Simulation summary

Calculations on Ga_Si-N_O in low quartz (silicon(IV) oxide) (charge -1, spin 1/2, about C1 symmetry, nucleus: O with 2 Si at 1.60 to 1.63 Å, 2.81 Å from the atom with the most spin) with PBEsol on HSE06 geometries yield a ¹⁷O hyperfine coupling (Axx + Ayy + Azz)/3 of 2.16 MHz, a uniaxial hyperfine constant b of the oxygen-17 nucleus (A∥ = a + 2b) of -1.59 MHz, an electric quadrupole interaction constant eQV_zz/h of O-17 of -5.02 MHz and an atomic spin population (Voronoi partitioning) of 0.008 electrons.
With PBEsol on HSE06 geometries, we obtain for N_O-V_O in cassiterite (tin(IV) oxide) (charge +2, spin 1/2, about C2v symmetry, nucleus: O with 3 Sn at 2.02 to 2.09 Å, 4.05 Å from the atom with the most spin, mean of 2 alike) a ¹⁷O hyperfine coupling (Axx + Ayy + Azz)/3 of -0.45 MHz, a uniaxial hyperfine constant b of the oxygen-17 nucleus (A∥ = a + 2b) of 0.27 MHz, an electric quadrupole interaction constant eQV_zz/h of O-17 of 6.95 MHz and an atomic spin population (Voronoi partitioning) of 0.002 electrons.
With HSE06 hybrid DFT, we obtain for the point defect V_Zr in zircon-type ZrSiO₄ (charge +1, spin 1/2, about C1 symmetry, nucleus: O with 1 Si at 1.70 Å and 1 Zr at 2.38 Å, with the most spin) (remark: the state is in doubt) a ¹⁷O hyperfine coupling (Axx + Ayy + Azz)/3 of -40.6 MHz, a uniaxial hyperfine constant b of the oxygen-17 nucleus (A∥ = a + 2b) of -131 MHz, an electric quadrupole interaction constant eQV_zz/h of O-17 of -14.9 MHz, an electric field gradient asymmetry parameter of 0.34, an atomic spin population (Voronoi partitioning) of 0.891 electrons and a s contribution to the site's PAW-sphere spin magnetisation of 0.012 electrons.
With HSE06 hybrid DFT, we obtain for the point defect C_O in baddeleyite (zirconium(IV) oxide) (charge +3, spin 1/2, on the O site with 3 Zr at a mean 2.09 Å, about C1 symmetry, nucleus: O with 1 C at 1.39 Å and 3 Zr at 2.21 to 2.65 Å, 1.39 Å from the atom with the most spin) a ¹⁷O hyperfine coupling (Axx + Ayy + Azz)/3 of -10.5 MHz, a uniaxial hyperfine constant b of the oxygen-17 nucleus (A∥ = a + 2b) of -15.0 MHz, an electric quadrupole interaction constant eQV_zz/h of O-17 of -7.78 MHz, an electric field gradient asymmetry parameter of 0.66, an atomic spin population (Voronoi partitioning) of 0.095 electrons and a s contribution to the site's PAW-sphere spin magnetisation of 0.002 electrons.
Calculations on the point defect S_O in monoclinic indium gallium zinc oxide (P2/m, no. 10) (Ga and Zn ordered in rows, charge +3, spin 1/2, on the O site with 3 In and 1 Zn at a mean 2.12 Å, about C1 symmetry, nucleus: O with 2 Zn at 1.85 to 1.97 Å and 1 Ga at 1.86 Å, 3.37 Å from the atom with the most spin) with r2SCAN on HSE06 geometries (remark: this charge is never the stable one; in a test radical the isotropic part was over 25% off the all-electron value) yield a ¹⁷O hyperfine coupling (Axx + Ayy + Azz)/3 of -13.4 MHz and a uniaxial hyperfine constant b of the oxygen-17 nucleus (A∥ = a + 2b) of -7.40 MHz.
With PBEsol on HSE06 geometries, we obtain for the point defect Ni_Hf in monoclinic hafnium(IV) oxide (P2₁/c, no. 14) (charge -2, spin 1, about C1 symmetry, nucleus: O with 3 Hf at 2.08 to 2.20 Å and 1 Ni at 2.30 Å, 2.3 Å from the atom with the most spin) a ¹⁷O hyperfine coupling (Axx + Ayy + Azz)/3 of -11.0 MHz, a uniaxial hyperfine constant b of the oxygen-17 nucleus (A∥ = a + 2b) of -3.77 MHz, an electric quadrupole interaction constant eQV_zz/h of O-17 of 0.51 MHz and an atomic spin population (Voronoi partitioning) of 0.040 electrons.
Calculations on the point defect V_Ti in anatase titanium(IV) oxide (I4₁/amd, no. 141) (charge -1, spin 1/2, about Cs symmetry, nucleus: O with 1 O at 1.31 Å and 1 Ti at 2.04 Å, part of the defect and with the most spin) with r2SCAN on HSE06 geometries (remark: this charge is never the stable one; the state is in doubt; in a test radical the isotropic part was over 25% off the all-electron value) yield a ¹⁷O hyperfine coupling (Axx + Ayy + Azz)/3 of -68.0 MHz and a uniaxial hyperfine constant b of the oxygen-17 nucleus (A∥ = a + 2b) of -96.5 MHz.
Calculations on the point defect F_O in bixbyite yttrium sesquioxide (charge 0, spin 1/2, about C1 symmetry, nucleus: O with 4 Y at 2.21 to 2.29 Å, 2.21 Å from the atom with the most spin) with r2SCAN on HSE06 geometries (remark: this charge is never the stable one; in a test radical the isotropic part was over 25% off the all-electron value) yield a ¹⁷O hyperfine coupling (Axx + Ayy + Azz)/3 of -15.0 MHz and a uniaxial hyperfine constant b of the oxygen-17 nucleus (A∥ = a + 2b) of -3.90 MHz.